Pt in place of one Rh atom 2.2 Å below the stepped Rh(211) surface was studied in r²SCAN+rVV10 on rescaled rev-vdW-DF2 geometries (remark: the same calculation in rev-vdW-DF2 missed its lab check on pure metals; the slab may have a lower magnetic state), where its formation energy of substitutional Pt on the Rh site (referenced to the elemental solids) equals -0.06 eV and its segregation energy ΔE_seg referenced to a like site 4.5 Å beneath the surface (negative values favour this site) equals 0.02 eV.
A C atom (bonded to 2 H, C and Al, and to Cu of the surface) of intact adsorbed AlEt3 on bare Cu(111) (coverage 1.14 per nm²) was studied in PBEsol ΔSCF on r²SCAN+rVV10 geometries (remark: its lab check passed, but had no case like this), where its C 1s binding energy (referenced to the Fermi level, calibrated to one measured line) equals 283.73 eV.
interstitial H in amorphous In-W oxide (In:W = 14:1) (156-atom sample no. 1) was studied in DD-PBE0 + transition-state theory with r²SCAN prefactors (remark: a learned potential made the glass; the activation energy is too high, to judge by measurements), where its Arrhenius activation energy of the defect diffusivity (q = +1, 100–400 °C) equals 1.27 eV and its log₁₀(D₀ / cm² s⁻¹) for charge state +1, 100–400 °C equals -1.9.
gaseous C6F6 (name: hexafluorobenzene) was studied in ωB97X-D3(BJ), where its d(C-F) equals 1.330 angstrom and its C–C bond distance equals 1.387 angstrom.
The reaction PCl3 → PCl2* + Cl* (opening one of the surface's Si-Ge bonds) on Cl/Si0.5Ge0.5(100)-(2×1) (two Cl per dimer, one on each atom) (supercell area of 1.22 nm²) was studied in HSE06-D3(BJ)//r²SCAN+rVV10 (remark: r2SCAN+rVV10 missed its lab check on barriers; one random arrangement of the alloy), where its barrier height measured from the adsorbed state equals 2.15 eV and its transition-state energy relative to the separated reactants equals 1.76 eV.
Within r2SCAN, the N_O defect in a-Ga-Zn-O (Ga/Zn = 1/2) (at the oxygen site with four zinc nearest neighbours at 1.90, 1.92, 1.95 and 2.04 Å prior to defect formation) (remark: a learned potential made the glass; not checked against measurements, and a related check on crystals missed; a single hole may be bound too weakly; one site in one model) is found to have a (0/+) CTL below the CBM of 1.48 eV, a (−/0) CTL below the CBM of 0.76 eV, a (0/+) CTL above the VBM of 0.21 eV and a (−/0) CTL above the VBM of 0.93 eV.
interstitial O in amorphous Ga2O3 (Fermi level at the conduction band minimum, against ½O2) was studied in r2SCAN (remark: a learned potential made the glass; not checked against measurements, and a related check on crystals missed), where its SD of E_form over sites (charge state 0) equals 0.26 eV and its SD of E_form over sites (charge state -2) equals 0.39 eV.
the gas-phase reaction Li(mmp) → Li + mmp (mmp: 1-methoxy-2-methyl-2-propoxo) was studied in ωB97M-V//PBE0-D3(BJ) (remark: not checked against measurements), where its bond-breaking enthalpy at 298 K equals 419.2 kJ/mol, its ΔG_rxn at 298 K and 1 bar equals 381 kJ/mol, its ΔG_rxn at 500 K and 1 bar equals 354 kJ/mol and its ΔG_rxn at 700 K and 1 bar equals 328 kJ/mol.
Within rev-vdW-DF2//r²SCAN+rVV10, SnH4/α-cristobalite SiO2(101), single-silanol density 4.9 nm⁻² (non-dissociative adsorption, θ = 0.61 nm⁻²) (remark: the same calculation in r2SCAN+rVV10 missed its lab check) is found to have an Ead (negative values indicate attraction to the surface) of -0.22 eV.
Al(CH3CH(CH2)CH3)2(dmap) adsorbed on Al/Ni-terminated NiAl(110) (dmap: 1-dimethylamino-2-propoxide) was studied in r²SCAN+rVV10//rev-vdW-DF2 (remark: the same calculation in rev-vdW-DF2 missed its lab check), where its adsorption energy, with more negative values meaning stronger binding equals -1.96 eV and its E_form (ref. Al(s), CH4(g), H2O(g), NH3(g), H2(g)) equals 7.24 eV.
the solution-phase oxidation by HO2⁻ of the Si–Ge linkage in SiH(OH)2–GeH3 (a cluster mimicking SiGe, with water as solvent) (reactants plus 3 explicit H2O, etchant conc. 1 M, multistep oxidative route) was studied in PBE0-D3(BJ)/SMD//B3LYP-D4 (remark: this method missed its lab check; ωB97M-V's barriers for Ge and SiGe are far above those from measured etch rates), where its Gibbs free energy barrier at 25 °C (largest rise from the reactants or any preceding minimum) equals 38.4 kJ/mol and its common logarithm of the transition-state theory (TST) rate per bond per second in 1 molar etchant at 25 °C equals 6.1.
Within r²SCAN + harmonic transition-state theory, a regular O atom near the interface of amorphous Al2O3 on amorphous InGaZn4O7 (3.0 Å into the amorphous Al2O3 from interface 2, total charge +1, reaction: O-H → H on another O, sought towards the channel's middle) (remark: one path at one site in one model; only H's modes are counted; no tunnelling; not checked against measurements) is found to have a factor by which the reverse reaction is faster with hydrogen than with deuterium at 125 °C of 3.7 and a factor by which the reverse reaction is faster with hydrogen than with deuterium at 400 °C of 2.4.
Within dielectric-dependent r²SCAN hybrid on r²SCAN geometries, the vacancy Frank partial in silicon carbide (SiC) (F-43m, No. 216) (partial with b = 1/3⟨111⟩ bounding a (111) stacking fault, ξ ∥ ⟨110⟩, lowest-energy core of those found, dipole supercell with cores 13 Å apart) (remark: the same calculation in HSE06 missed its lab check; the cell has little or no gap, so it may not be converged) is found to have a highest occupied level relative to the bulk VBM, over both cores (bulk band gap 2.6 eV) of 1.93 eV and a LUMO energy above the bulk valence-band edge, both cores considered, with a bulk bandgap of 2.6 eV of 2.65 eV.
Within r²SCAN-D4//ωB97X-D3(BJ), gaseous RuFCl3 (name: trichlorofluororuthenium) (remark: not checked against measurements; a ground state's spin is unsure) is found to have an ionisation energy (vertical) of 9.45 eV, an IP_ad of 9.44 eV, a vertical electron affinity of 2.60 eV and an adiabatic electron affinity (EA_a) of 4.23 eV.
Within r2SCAN, an O atom (bonded to 2 Ga and 2 Zn; 3.12 Å from the defect) at an O vacancy (charge 0; the missing O was bonded to 1 Ga and 2 Zn; nearest metals Zn at 1.3 Å, Ga at 1.8 Å, Zn at 2.8 Å, Ga at 3.0 Å and Zn at 3.1 Å) in amorphous Ga-Zn oxide (Ga:Zn = 2:1) (remark: not checked against measurements; a learned potential made the glass; includes a lasting rearrangement of the glass; with the core hole its sign may differ) is found to have an O 1s XPS binding energy shift (initial-state approximation) referenced to the mean of all O sites in the defect-free film of 0.95 eV and an initial-state O 1s core-level shift (CLS) from the same atom's binding energy in the pristine structure of 0.03 eV.
The removal of one surface atom as SiH(g) on Si(110) whose top-layer Si atoms each carry one H (cell area 1.25 nm²) was studied in r²SCAN+rVV10 (remark: not checked against measurements; an upper bound), where its removal energy at the easiest site found, with any ligands taken from the surface equals 6.34 eV.